DFT results

r2SCAN with HSE06 band edges + a polaron self-interaction correction gives a boron substitutional on zirconium in ordered Hf0.5Zr0.5O2 (space group P-1) (ordered alloy) (remark: the host's gap may be too narrow; the carriers probably lie mostly on the host's atoms; this method missed its lab check) a transition level above valence band (+3/0) of 0.79 eV, a transition level below conduction band (+3/0) of 4.59 eV, a transition level above valence band (0/-1) of 1.07 eV and a transition level below conduction band (0/-1) of 4.30 eV.
r2SCAN with HSE06 band edges gives a tantalum interstitial defect in diamond cubic Si (remark: a lower state may be missing; spin-orbit coupling matters here, and is left out; less sure for a partly filled d or f shell; a charge may not be stable) a transition level above valence band (+2/+1) of 0.35 eV, a transition level below conduction band (+2/+1) of 0.79 eV, a transition level above valence band (+1/0) of 0.56 eV and a transition level below conduction band (+1/0) of 0.58 eV. Experiment gives Si (Fd-3m) a defect level above the valence band of 0.24 eV (for Ta, double donor, interstitial), a defect level above the valence band of 0.19 eV (for Ta, double donor, probably interstitial), a defect level below the conduction band of 0.58 eV (for Ta, donor, probably interstitial) and a defect level below the conduction band of 0.58 eV (for Ta, donor, interstitial).
HSE06 hybrid DFT predicts that interstitial Ni in wurtzite CdS (space group P63mc) (remark: a lower state may be missing; less sure for a partly filled d or f shell; this method missed its lab check) has a transition level above valence band (+2/+1) of 0.43 eV and a transition level below conduction band (+2/+1) of 1.79 eV.
dielectric-dependent range-separated hybrid r2SCAN predicts that Zr adsorbed on free-standing single-layer 2H-WS2 (remark: such values missed their lab check) has a transition level above valence band (+2/+1) of 0.62 eV, a transition level below conduction band (+2/+1) of 2.30 eV and a transition level relative to the vacuum level (+2/+1) of -5.81 eV.